Formula	Space group	Case	Method	Volume per atom [Å^3/atom]
ordered Hf₀.₂₅Zr₀.₇₅O₂	Pm, monoclinic	-	DFT (PBEsol)	12
MoAg	Cmmm	+2% biaxial strain in the (100) plane	DFT (r2SCAN)	16
Hf3ZrN4	Imm2	-	DFT (r2SCAN)	12
AgCs₃O	P6₃/mmc, hexagonal	-	DFT (PBEsol)	39
ZnIn₂O₄ (zinc indate)	Pnma, orthorhombic	at 6 GPa	DFT (r2SCAN)	12
2H-Si₀.₅Ge₀.₅	-	-	DFT (r2SCAN)	21
ordered Ga₀.₅Al₀.₅Sb	P4̄m2, tetragonal	-	PBE+D3(BJ)	29
Fe3CoPt3Ni5	Pmm2	-	SevenNet-l3i5 (machine-learned potential)	12